Calculated properties

[rVV10] V₂HfS₂Se₃Te [Cm]: average DOS within approximately ±0.4 eV of the Fermi level = 0.516 states/eV per atom, spin polarisation in the vicinity of the Fermi level = 33.69 %, maximum local spin moment = 0.981 μB, enthalpy of mixing ΔH_mix from the Cm end members Hf₃S₂Se₃Te and V₃S₂Se₃Te = 32.08 meV per atom
[HSE06 hybrid DFT] SnW₃Se₄Te₄ [Pmm2], lattice fixed to that of W₃VSe₄Te₄: average DOS within approximately ±0.4 eV of the Fermi level = 0.310 states/eV per atom
[DFT (PBEsol)] GaSrB₂S₆ [R3̄]: average DOS within approximately ±0.4 eV of the Fermi level = 0.620 states/eV per atom, elastic constant C11 = 58.87 GPa, elastic constant C12 = 62.92 GPa, elastic constant C13 = 40.24 GPa, elastic constant C33 = 59.56 GPa, elastic constant C44 = 13.12 GPa
[DFT (PBEsol)] PdCuZr₄As₆ [I4̄2m]: average DOS within approximately ±0.4 eV of the Fermi level = 0.428 states/eV per atom, GH = 48.67 GPa, E_VRH = 129.6 GPa, max. Γ phonon freq. (computed cell) = 246.2 1/cm, Poisson's ratio (Voigt–Reuss–Hill average) = 0.332, polycrystalline longitudinal sound velocity = 5.069 km/s
[r2SCAN meta-GGA] HfZr3Pb8 [Cm]: average DOS within approximately ±0.4 eV of the Fermi level = 0.388 states/eV per atom, max. Γ phonon freq. (computed cell) = 155.3 1/cm, enthalpy of mixing ΔH_mix from the Cmcm end members ZrPb₂ and HfPb₂ = -0.190 meV per atom
[DFT (PBEsol)] Ga₄InAs₂N₂Sb [Cm]: average DOS within approximately ±0.4 eV of the Fermi level = 0.097 states/eV per atom, enthalpy of mixing ΔH_mix from the Cm end members InGa₄As₄Sb and InGa₄N₄Sb = 64.31 meV per atom
[HSE06 hybrid DFT] Hf2ZrN [C2]: average DOS within approximately ±0.4 eV of the Fermi level = 0.308 states/eV per atom, enthalpy of mixing ΔH_mix from the P6322 end members Hf₃N and Zr₃N = -0.76 meV per atom
[SCAN+rVV10] Al₆GaP₃As₄ [C2/m]: average DOS within approximately ±0.4 eV of the Fermi level = 0.325 states/eV per atom
[r2SCAN+rVV10] Ni₉Pd₂Li [P3̄m1]: average DOS within approximately ±0.4 eV of the Fermi level = 0.875 states/eV per atom, spin polarisation in the vicinity of the Fermi level = -66.96 %, maximum local spin moment = 0.781 μB
[r2SCAN+rVV10] SrMgPdGe2 [F222]: average DOS within approximately ±0.4 eV of the Fermi level = 0.366 states/eV per atom
[optB88-vdW] Ga₂InN₂As [Imm2]: average DOS within approximately ±0.4 eV of the Fermi level = 0.129 states/eV per atom
[r2SCAN+SOC] CuIrMo₂ [Fmmm]: average DOS within approximately ±0.4 eV of the Fermi level = 0.910 states/eV per atom
[r2SCAN+rVV10] ZnTi₂N [C2/m]: average DOS within approximately ±0.4 eV of the Fermi level = 0.542 states/eV per atom
[HSE06 hybrid DFT] TaWNi [Ima2]: average DOS within approximately ±0.4 eV of the Fermi level = 0.500 states/eV per atom, max. Γ phonon freq. (computed cell) = 370.4 1/cm, enthalpy of mixing ΔH_mix from the I4/mcm end members W₂Ni and Ta₂Ni = -29.28 meV per atom
[HSEsol] AuK₂Br₄ [P4/mmm] (remark: doubtful: a missing or small moment may come from starting with too little spin, or none): average DOS within approximately ±0.4 eV of the Fermi level = 0.271 states/eV per atom
[r2SCAN+D3(BJ)] Lu₈Si₅C [I4̄], lattice fixed to that of Sc₈Si₅C: average DOS within approximately ±0.4 eV of the Fermi level = 0.306 states/eV per atom
[sX-LDA] TiScB₄ [P6/mmm], 1:1 superlattice: average DOS within approximately ±0.4 eV of the Fermi level = 0.211 states/eV per atom
[HSE06 hybrid DFT] ordered TaGa₀.₅Al₀.₅ [C2]: average DOS within approximately ±0.4 eV of the Fermi level = 0.334 states/eV per atom
[DFT-LDA] PtTe [Cmcm]: average DOS within approximately ±0.4 eV of the Fermi level = 0.538 states/eV per atom
[HSE06 hybrid DFT] RhFeLaSi₂ [F222]: average DOS within approximately ±0.4 eV of the Fermi level = 0.341 states/eV per atom
[rev-vdW-DF2] Nb₅TaN₆ [P6̄2m]: average DOS within approximately ±0.4 eV of the Fermi level = 0.210 states/eV per atom
[optPBE-vdW] SnGaAg₂Sr [C2]: average DOS within approximately ±0.4 eV of the Fermi level = 0.434 states/eV per atom
[DFT-LDA] BaTeS₂ [P4mm]: average DOS within approximately ±0.4 eV of the Fermi level = 0.210 states/eV per atom
[DFT (PBEsol)] Zr6Al2GaC3 [C2/m], -3% biaxial strain in the (001) plane: average DOS within approximately ±0.4 eV of the Fermi level = 0.461 states/eV per atom, strain energy Es = 27.96 meV per atom, average in-plane normal stress (+ tensile, − compressive) = -8.971 GPa